1. Y3PtZn2 in P-3m1, (11-20) surface plane, 9.8 Å film: DFT-LDA (remark: doubtful: it includes the strain energy of another functional's geometry) surface energy 1.23 J/m2
2. ordered CdSe0.6Te0.4 in R3m, (010) surface plane, 6.6 Å film: r2SCAN meta-GGA surface energy 0.32 J/m2
3. LaSbO4 in I4_1/a, (001) surface plane, 5.8 Å film: HSE06 hybrid DFT surface energy 0.76 J/m2
4. LuB12 in Fm-3m, (001) surface plane, 11.1 Å film: DFT (PBEsol) surface energy 3.95 J/m2
5. FrAgF5 in C2/m, (100) surface plane, 13.3 Å film: r2SCAN+rVV10+SOC (remark: doubtful: it includes the strain energy of another functional's geometry) surface energy 0.20 J/m2
6. SrCuInSe3 in P2_1/m, (010) surface plane, 6.1 Å film: HISS+SOC (remark: doubtful: it includes the strain energy of another functional's geometry) surface energy 0.56 J/m2
7. La2AlSi in Amm2, (010) surface plane, 11.2 Å film: PET-OMAD-S (machine-learned potential) surface energy 0.89 J/m2
8. ordered Hf0.5Ti0.5Pd2Al in P-6m2, (11-20) surface plane, 4.2 Å film: r2SCAN+D3(BJ) surface energy 2.11 J/m2
9. Zr4Ag in I4/mmm, (101) surface plane, 9.4 Å film: MS-PBEl (remark: doubtful: it includes the strain energy of another functional's geometry) surface energy 1.76 J/m2
10. RhNiAl2 in Fm-3m, (110) surface plane, 12.4 Å film: PET-OMat-S (machine-learned potential) surface energy 1.45 J/m2
11. Ba2IrO4 in I4/mmm, (001) surface plane, 13.2 Å film: TM (remark: doubtful: it includes the strain energy of another functional's geometry) surface energy 0.54 J/m2
12. NpH2 in Fm-3m, (111) surface plane, 5.9 Å film: rVV10 (remark: not the ground state; doubtful: it includes the strain energy of another functional's geometry) surface energy 1.10 J/m2
13. Ba2Se3 in Cmc2_1, (010) surface plane, 8.8 Å film: HSE12 (remark: doubtful: it includes the strain energy of another functional's geometry) surface energy 0.27 J/m2
14. D019 Fe3Ge in P6_3/mmc, (10-11) surface plane, 6.0 Å film: PET-OMat-S (machine-learned potential) surface energy 1.91 J/m2
15. YLuO3 in R3c, (11-20) surface plane, 5.7 Å film: HSE06 hybrid DFT surface energy 1.22 J/m2
16. ordered Mg0.75Zn0.25O in Imm2, (100) surface plane, 7.0 Å film: mBEEF (remark: doubtful: it includes the strain energy of another functional's geometry) surface energy 1.23 J/m2
17. Sr2PdAl in R3m, (11-20) surface, 17.4 Å film: r2SCAN meta-GGA surface energy 0.64 J/m2
18. TiRhPtAu in I-4m2, (100) surface plane, 7.9 Å film: r2SCAN meta-GGA surface energy 2.15 J/m2
19. BeZn3S4 in I-42m, (100) surface, 13.1 Å film: vdW-DF2 (remark: doubtful: it includes the strain energy of another functional's geometry) surface energy 1.25 J/m2
20. Ta2WCu in P4/mmm, (110) surface, 11.5 Å film: HSE03 (remark: doubtful: it includes the strain energy of another functional's geometry) surface energy 2.61 J/m2
21. NbPd8 in I4/mmm, (100) surface plane, 4.1 Å film: r2SCAN meta-GGA surface energy 1.95 J/m2
22. La4YSe5 in I4/m, (001) surface plane, 6.0 Å film: HSE06 hybrid DFT (remark: doubtful: it includes the strain energy of another functional's geometry) surface energy 0.43 J/m2
23. Cs2GeI4 in I4/mmm, (100) surface plane, 5.8 Å film: PET-OMat-S+D3(BJ) (machine-learned potential) surface energy 0.15 J/m2
24. NbPt6Ni2 in C2/m, (001) surface, 11.5 Å film: HSE06 hybrid DFT (remark: doubtful: it includes the strain energy of another functional's geometry) surface energy 1.99 J/m2